First-principles data

GGA-PBEsol run on ScSi2TaO8 (I-4m2) finished: formation energy per atom = -3.1 eV per atom
GGA-PBEsol run on Sn2ZnNiPt2La3 (Amm2) (remark: without LO-TO splitting) finished: ω_max(Γ) = 195 cm⁻¹
r²SCAN+SOC run on Zn2AgY3 (P4/mmm), (110) face, film 10.0 angstroms in thickness finished: γ_surf = 1.1 J m⁻²
r²SCAN run on Zn4Au2Zr3, slab model of the (001) surface, approximately 14 Å in thickness, {10-11}-oriented in the parent hexagonal frame, mercury in place of the outermost zinc finished: density of states within about 0.2 eV of the Fermi energy = 0.559 states/eV per atom
r²SCAN run on ZnLa2O4 (C2/m), S_O (site 4 of 4), doped with 6.25% sulfur finished: theoretical widest band gap in the vicinity of the Fermi level = 3.429 eV, theoretical occupied-unoccupied gap = 3.429 eV
PET-OMAD-S+D3(BJ) (machine-learned potential) run on Te2As2S (C2/m) finished: GH = 26.50 GPa, E_VRH = 68.83 GPa, Poisson's ratio νH in the Hill approximation = 0.299
optPBE-vdW run on PdPtTe2Se2 (P21/c), Cl_Se, 1/8 substitution (remark: doubtful: it includes the strain energy of another functional's geometry) finished: ΔE_sub = -0.4 eV
r²SCAN run on Ti5Si3 (pentatitanium trisilicide) (P63/mcm), Ag_Si, 1/12 substitution finished: ΔE_sub = 3.0 eV
r²SCAN run on CuFe2Hf3 (P4/mmm) finished: density of states within about 0.2 eV of the Fermi energy = 0.431 states/eV per atom
r²SCAN run on Ga5P2AsSb2 (Imm2), (100) face, film 8.1 angstroms in thickness finished: ionization potential (IP) = 4.8 eV
MS-B86bl run on Ga2AuPt2 (P4/mbm), (100) face, film 14.8 angstroms in thickness (remark: doubtful: it includes the strain energy of another functional's geometry) finished: γ_surf = 1.3 J m⁻²
GGA-PBEsol run on Fe3MnHf4 (P4/mmm), Hf_Mn (q = 0), calculated in a cell of 32 atoms finished: average outward breathing displacement of the defect's nearest neighbours = 0.096 Å, maximum displacement of a host atom from its unrelaxed position = 0.097 Å
r²SCAN run on Ni2V4P3 (Amm2), (010) face, film 15.7 angstroms in thickness finished: density of states within about 0.2 eV of the Fermi energy = 0.740 states/eV per atom
HSE06 run on Pd2Ge (I4/mmm), (100) face, film 13.9 angstroms in thickness (remark: doubtful: it includes the strain energy of another functional's geometry) finished: γ_surf = 1.1 J m⁻²
r²SCAN run on La3Al2Sn2 (Immm), (100) surface, 11.0 Å film finished: γ_surf = 1.0 J m⁻²
WC run on half-Heusler RuZrSb finished: density of states within about 0.4 eV of the Fermi energy = 1.110 states/eV per atom